With B3LYP-D4/C-PCM with no outer waters, we obtain for aqueous [Co(NH3)3(H2O)3]³⁺ (octahedral, singlet) (remark: a species may have a lower form) a r(Co–NH₃) of 1.925 Å and a Co–O(water) bond distance of 1.974 Å.
Calculations on [Co(NH$_{3}$)$_{2}$(H$_{2}$O)$_{4}$]²⁺(aq) (octahedral structure, 2S + 1 = 4) with B3LYP-D4/C-PCM with no outer waters yield a r(Co–NH₃) of 2.133 Å, a d$_{min}$(Co–OH2) of 2.155 Å and a d$_{max}$(Co–OH2) of 2.167 Å.